Compound, System, Theory, Remark, Result
bilayer of GaSe-type GaInTe2 (Te-In-Ga-Te from the bottom) on GaSe-type GaInTe2 (Te-Ga-In-Te from the bottom) midway between AbbA BaaB and AbbA CbbC stacking, "sites lettered from the bottom, anions in capitals", HSE06-D3(BJ) on r2SCAN+rVV10 geometries, "not checked against measurements; sensitive to the layer spacing, which this method didn't relax", relative stacking energy (reference: AbbA BaaB) 29.74 meV per unit cell
antiparallel bilayer of GaSe-type AlSe in AbbA CbbC stacking, "sites lettered from the bottom, anions in capitals", DFT-LDA, not checked against measurements, relative stacking energy (reference: AbbA BaaB) 3.75 meV per unit cell; d_int (distance between the layers' facing atomic planes) 3.169 angstrom; in-plane rigid-layer mode frequency 14.6 cm⁻¹; out-of-plane rigid-layer mode frequency 27.5 cm⁻¹